DFT results

formula; space group; functional; result; experiment
AuPS4; Ibam; r2SCAN meta-GGA; E_f -0.21 eV atom⁻¹; -
SnF2; Fm-3m; r2SCANh; "calculated minimum direct band gap 4.44 eV; calculated band gap with SOC 4.25 eV; density 5.29 g/cm³; decomposition energy ΔE_d (compound minus competing phases) 161 meV/atom"; SnF2 (monoclinic, C2/c): density 4.85 g/cm³
Sr2MnReO6; I4/mmm; r2SCAN meta-GGA; "density 6.97 g/cm³; cohesive energy 5.63 eV atom⁻¹; electronic DOS g(E_F) 0.338 per eV per atom"; -
NiPtC4N4; Cmmm; r2SCAN meta-GGA; volume 17.2 Å3/atom; -